Task: estimate the r2SCAN meta-GGA result for the (001) facet of B1 ytterbium monotelluride (6.2 Å thick film).
Answer: γ_surf 0.40 J/m^2

Task: estimate the r²SCAN+rVV10 result for the (100) facet of B8 Cr1 Mn1 (C2/m) (10.8 Å thick film) (remark: doubtful: it includes the strain energy of another functional's geometry).
Answer: γ_surf 4.22 J/m^2

Q: What does SevenNet-0 (machine-learned potential) give for the (010) facet of O4 Ti1 V1 (Cmmm) (9.9 Å thick film)?
A: The γ_surf is 0.49 J/m^2.

Q: What does DFT-LDA give for the (11-20) facet of ordered Ga0.5Al0.5BN2 (P3m1) (7.2 Å thick film)?
A: The γ_surf is 1.15 J/m^2.

Q: What does DFT (PBEsol) give for the (010) facet of Al1 As3 Ga2 (Imm2) (18.1 Å thick film)?
A: The γ_surf is 0.67 J/m^2.

Q: What does DFT (PBEsol) give for the (001) facet of rock-salt hafnium mononitride (Fm-3m) (9.0 Å thick film)?
A: The γ_surf is 1.79 J/m^2.

Q: What does MACE-MPA-0 (machine-learned potential) give for the (010) facet of monoclinic lithium metazirconate (4.5 Å thick film)?
A: The γ_surf is 2.27 J/m^2.

Q: What does PET-OMAD-S+D3(BJ) (machine-learned potential) give for the (100) facet of monoclinic GaAlO3 (C2/m) (11.7 Å thick film)?
A: The γ_surf is 1.08 J/m^2.